KAlTe2 [I4/mcm] by r2SCAN+rVV10 → compression modulus 24 GPa
Sb4Te2S [R-3m] by r2SCAN+D4 → magnetization M 0.00 Bohr magnetons per atom
Mn3GaC [Pm-3m] by r²SCAN → enthalpy of formation -0.16 eV per atom
BaLaIr4Ge4 [P4/mmm] by r²SCAN → mean atomic volume 19.9 Å³/atom
SrZrO3 [Cmcm] by DD-RSH-CAM with spin-orbit coupling → calculated bandgap 6.36 eV
Na2Cu(C3H2O3N3)4·6H2O [P-1] by r2SCAN+rVV10 → mean atomic volume 9.1 Å³/atom
Ti8O13 [R-3] by r2SCAN+U+rVV10 → crystal density 3.91 g/cc, E_compound − E_competing phases 38 meV/atom
Ag6GeO4(SO4) [I41/amd], neutral O vacancy by r²SCAN → change in total cell magnetization due to one vacancy 0.00 μ_B
CuAl8(301) surface [I4/mmm] by r²SCAN → WF 4.09 eV
β-Ge3N4, spin polarisation off by r²SCAN → crystal density 5.27 g/cc, cohesive energy of the solid 4.56 eV per atom; vs lab value: Ge3N4 (phase not stated): density = 5.25 g/cm³ (300 K)
YZnSn [P6_3/mmc] by r²SCAN → magnetization M 0.00 Bohr magnetons per atom
Ti6CN2 [C2/m] by r²SCAN → mean atomic volume 12.6 Å³/atom
half-Heusler LiMgSb by HSE → calculated bandgap 1.68 eV
KPt6TlB2(10-12) surface [P6/mmm] by r2SCAN+rVV10 (remark: perhaps lowered by a distortion) → surface energy σ 1.28 J/m²
CuIn2AsTe2 [I-4m2] by the study of doping limits (r2SCAN, against HSE06's band edges) → n-type doping limit below the CBM -0.27 eV, p-type doping limit above the VBM -0.03 eV, lesser of the p-type doping limit above E_V and the n-type doping limit below E_C -0.27 eV
higher manganese silicide Mn4Si7 by r²SCAN → magnetization M 0.00 Bohr magnetons per atom
Rb2Au12Sn7 [P-3] by r²SCAN → shear modulus G 16 GPa, elastic modulus 45 GPa
Ru5CuAl6(112) surface [Immm] by RPBE → WF 4.40 eV
Li2InAlTe4 [I-4] by an optimally tuned hybrid with spin-orbit coupling → calculated bandgap 2.88 eV
Pd4Au3Ga [I4/mmm] by r²SCAN → crystal density 14.30 g/cc, E_compound − E_competing phases 15 meV/atom, cohesive energy of the solid 3.98 eV per atom, total density of states (TDOS) at E_F 0.16 per eV per atom
Th6Mn23-type Y6Fe23(100) surface [Fm-3m] by r²SCAN → r2SCAN energy change on adsorption of CH4 without dissociation -0.23 eV
MgRuGa2 [Cmcm], hydrogen interstitial (H_i) by r²SCAN → H–host binding energy for a single guest atom 0.12 eV, volume occupied by a single inserted H atom 2.4 Å³, H-induced change in net cell magnetic moment (one atom added) 0.00 μ_B
Zn3In2O6 [P1] by HSE → calculated direct band gap 2.43 eV; vs lab value: Zn3In2O6 (lamellar, wurtzite-type ZnO slabs interspersed with InO3 lamella, R-3m): band gap = 2.6 eV
Mg2NCl(0001) surface [R-3m] by r2SCAN+rVV10 → ionisation energy 5.84 eV
Lu2Te5O13 [P-1] by r2SCAN+D4 → magnetization M 0.00 Bohr magnetons per atom
La3Cu28TiO48 [P1] by r2SCAN+U → maximum magnetic moment on an individual atom 0.86 μ_B, magnetic polarization J 0.02 T
perrierite-type Sr4Ti5Si4O22(311) surface [C2/m] by r²SCAN → surface energy σ 1.15 J/m²
Sc2Ge2O7 [Fd-3m] by a search for surface states (r2SCAN) → calculated extent of unoccupied surface states into the band gap 0.11 eV, calculated extension of filled surface states into the gap from the valence band edge 1.21 eV, calculated combined extension of occupied and unoccupied surface states into the gap 1.31 eV
Si2Te [Cmcm] by r2SCAN+rVV10 → minimum site-exchange energy of two unlike atoms 2.62 eV
potarite (PdHg) [P4/mmm] by r²SCAN → compression modulus 130 GPa
BiSn16(BF4)7F28 [Cm], no spin by r2SCAN+rVV10 → enthalpy of formation -2.69 eV per atom
Mo36CuGa18C18 [Amm2], spin polarisation off by r²SCAN → enthalpy of formation -0.10 eV per atom